Formula & Space group & Theory & Remark & Result \\
\hline
As1 P3 Sb4 Sc8 & I4/mmm & PET-OMat-S (machine-learned potential) & - & volume 22.5 Å³/atom \\
In1 Mo1 O4 & Cmmm & HSEsol & - & magnetization M 0.17 μB per atom \\
Ru3Rh2Co7 & P3m1 & r2SCAN & - & DOS within ~0.4 eV of E$_F$ 0.971 states/eV per atom; degree of spin polarisation around E$_F$ -29.81 %; maximum site-projected spin moment 2.002 μ_B \\
Se5 Sn6 Te1 & P$\bar{3}$m1 & PET-OMAD-S (machine-learned potential) & without LO-TO splitting & highest optical phonon frequency at Γ 145 cm-1 \\